Compound & Space group & Theory & Remark & Energy of mixing from MgWN2 and ZnWN2 in the P63/mmc structure [meV/atom] \\
\hline
monoclinic ordered Mg$_{0.25}$Zn$_{0.75}$WN$_{2}$ & C2/m, No. 12 & N12 & doubtful: it includes the strain energy of another functional's geometry & -0.744 \\